Computed values

InPuOS₂ (space group P4/nmm); r²SCAN; first-neighbor distance r(Pu–O): 2.31 Å; first-neighbor distance r(In–S): 2.52 Å
ZrI₂Cl (space group Amm2); r2SCAN+rVV10; first-neighbor distance r(Zr–Cl): 2.58 Å; first-neighbor distance r(Zr–I): 2.87 Å
Ca₅PdZn₄ (space group P4/mmm); r²SCAN; first-neighbor distance r(Ca–Pd): 3.07 Å; first-neighbor distance r(Ca–Zn): 3.12 Å
CaMg₁₄NiO₁₆ (space group Pmmm); r2SCAN+U; first-neighbor distance r(Mg–O): 2.01 Å; first-neighbor distance r(Ni–O): 2.01 Å; first-neighbor distance r(Ca–O): 2.13 Å
Ti₄TaPd₃ (space group Pmmm); r²SCAN; first-neighbor distance r(Ti–Pd): 2.72 Å; first-neighbor distance r(Ti–Ta): 2.81 Å
Y₂Cu₄SnGe₃ (space group P4̄m2); r²SCAN; first-neighbor distance r(Cu–Ge): 2.34 Å; first-neighbor distance r(Cu–Sn): 2.58 Å; first-neighbor distance r(Y–Ge): 3.08 Å
Ag5BS4 (space group Pmmn); r²SCAN; first-neighbor distance r(B–S): 1.93 Å; first-neighbor distance r(Ag–S): 2.47 Å
C₁₆H₂₀AuN₄NaO₄S₆ (space group P1̄); r2SCAN+rVV10; first-neighbor distance r(Au–S): 2.32 Å; first-neighbor distance r(Na–O): 2.33 Å